Computed values

* InP with 1×10¹⁵ cm⁻³ Cd at +0.6% strain: effective-mass theory with HSE06 parameters √⟨r²⟩ 2.55 nm
* Si with 2×10¹³ cm⁻³ Al at +0.4% strain: effective-mass theory with HSE06 parameters √⟨r²⟩ 2.53 nm
* InP (dopant: Zn, dopant density: 1×10¹⁵/cm³, applied strain: +0.6%): effective-mass theory with HSE06 parameters √⟨r²⟩ 2.77 nm